DFT results

With GGA-PBEsol, we obtain for Mo at the Σ3 (112)[1-10] symmetric tilt grain boundary in fcc Cu (substituting for Cu, 1.6 solute atoms per nm²) (remark: the functionals differ on the solute's moment) a molybdenum solute magnetic moment of 0.00 Bohr magnetons.